Compound & Space group & Case & Method & Remark & Result \\
\hline
SiHI2 adsorbed on Ni/Si-terminated NiSi(111) precovered with 1.9 acac per nm² & - & 1.54 nm² cell, acac: acetylacetonate & rev-vdW-DF2 & this method missed its lab check on clean surfaces; an adsorbed state may be short-lived; the clean surface's cell may differ in width & change in adsorption energy from the clean surface (positive if weaker) 0.29 eV \\
clean AlN(10$\bar{1}$0) & - & ordered monolayer of the carboxylic acid C12H24O2 (R-COOH → RCOO* + H*, R = undecyl, H* on a surface anion), Γ = 3.24 molecules nm⁻², 1/cell & optB88-vdW on rev-vdW-DF2 geometries & not checked against measurements & reaction energy per molecule (from the uncoated surface and the gas, negative if favourable) -5.82 eV \\
Y$_3$Al$_5$O$_{12}$ garnet & - & Cu replacing Al, lattice site of multiplicity 16 and Wyckoff letter a, bonded to 6 O, bond lengths averaging 1.92 Å & HSE06 hybrid DFT & this method missed its lab check on levels & emission width at 300 K (electron capture at charge 0) 0.76 eV \\
reaction Ti(N(CH3)2)2Cl2* → Ti(CH3NCH2)(N(CH3)2)Cl2* + H* on Si-terminated C54-TiSi2(111) precovered with 7.3 CH3 per nm² & - & in-plane cell area 1.36 nm² & r²SCAN+rVV10//rev-vdW-DF2 & the same calculation in rev-vdW-DF2 missed its lab check on clean surfaces' barriers; the layer has a lower arrangement that the search missed; the surface itself rearranges; counts from the reactant's rearranged layer; may include a further rebuilding of the surface; it binds differently on the clean surface & energy of the transition state less that on the clean surface, both relative to the gas 1.72 eV \\
thermal atomic layer deposition of rhodium from [Rh(acac)(cod)] and Si$_2$H$_6$ on the Rh(100) surface & - & doses: 10 Pa for 2 s then 100 Pa for 10 s, with 5 s purges, acac: acetylacetonate, cod: 1,5-cyclooctadiene & a mean-field microkinetic model on optB88-vdW//rev-vdW-DF2 (worse than guessing on published processes) & this model missed its lab check; the model has no sink for the precursor's carbon, so any that stays limits growth; saturation is unsure, as dense layers rebuild the surface; no growth of Rh, with solid RhSi favoured; that may be false, as this functional puts deposition too far uphill & net Rh growth per cycle (100 °C) 0.00 atoms/nm²; net Rh growth per cycle (200 °C) 0.00 atoms/nm²; net Rh growth per cycle (300 °C) 0.00 atoms/nm²; net Rh growth per cycle (400 °C) 0.00 atoms/nm² \\
the gas-phase protolysis Rh(CH2CHCHCH2)Cp + CH3SH → Rh(CH2CHCHCH2)(CH3S) + CpH & - & - & PBE0-D3(BJ)//ωB97X-D3(BJ) & the same calculation in ωB97M-V missed its lab check on activation energies; the saddle lies below the separated products; part of the path wasn't followed, so the barrier may be higher & activation enthalpy at 298 K (from separated reactants, singlet path) 73.3 kJ/mol \\
amorphous Al2O3 with 7.2 F per nm² & - & Si atom (bonded to 2 H and 2 I) of intact adsorbed SiH2I2, coverage 0.90 per nm² & PBEsol ΔSCF on r²SCAN+rVV10 geometries & its lab check passed, but had no case like this; one small patch, and a learned potential made the glass; the surface is metastable, as it has a lower form & core-level Si 2p3/2 binding energy (from the vacuum level of the adsorbate-free surface, calibrated to one measured line) 108.01 eV \\
Si dangling bond (backed by two Si and one Ge) with added SH near the interface of HfO2/SiO2 on Si0.75Ge0.25(001) strained to Si & - & 0.5 Å below interface 1 on the Si$_{0.75}$Ge$_{0.25}$ side, top SiO$_2$/Si$_{0.75}$Ge$_{0.25}$(001) interface & HISS & one site in one model; the site was built around H, so may be tight; a lower structure may be missing; its depth differs with its charge; not checked against measurements & passivation reaction energy (negative if exothermic) exchanging atoms with orthorhombic S8 and H2 molecules (Fermi level at mid-gap of Si0.75Ge0.25) -2.00 eV; passivation reaction energy (negative if exothermic) from H2S, releasing 1/2 H2 (Fermi level at mid-gap of Si0.75Ge0.25) -1.50 eV \\
NiAl & Pm$\bar{3}$m & randomly placed F atoms on Ni sites, 2.8 defects per 100 lattice sites, i.e. 6% of the Ni sublattice & LDA on PBEsol geometries & many defects may have changed form on relaxing & density of states at the Fermi level 0.38 states/(eV atom) \\
TaCl5 adsorbed on Al-terminated Al3Ta(110) precovered with 3.6 CH3CH(CH2)CH3 per nm² & - & 1.4 nm² cell & r²SCAN+rVV10//rev-vdW-DF2 & a rough estimate, and no saddle; the path's top lies elsewhere & energy to press the molecule through the layer, relative to the gas 0.64 eV \\
rutile TiO$_2$ & - & Mn replacing Ti, μ$_{tot}$(q = 0) = 3 μB, μ$_{tot}$(q = -1) = 4 μB & r2SCAN meta-GGA & depends on the cell's size; this method missed its lab check & transition level above valence band (0/-1) 1.40 eV; transition level below conduction band (0/-1) 0.82 eV \\
rhombohedral LaAlO$_3$ & R$\bar{3}$c & C replacing La & r²SCAN with HSE06 band edges & r2SCAN misplaces the host's 4f levels; a charge may not be stable; an unsure finite-size correction; the host's gap may be too narrow; this method missed its lab check & transition level above valence band (-2/-3) 5.22 eV; transition level below conduction band (-2/-3) 0.09 eV \\